r2SCAN meta-GGA gives an O vacancy holding one H in amorphous InGaZnO4 of low density (4.75 g/cm³) (charge -1, with H bonded to Ga at 1.66 Å, Zn at 1.84 Å, and 2.49 Å from the nearest O) (remark: a learned potential made the glass; this method's wavenumbers just missed their lab check) a highest harmonic wavenumber of H of 1576 cm-1 and a Bader charge of H of -0.47 e.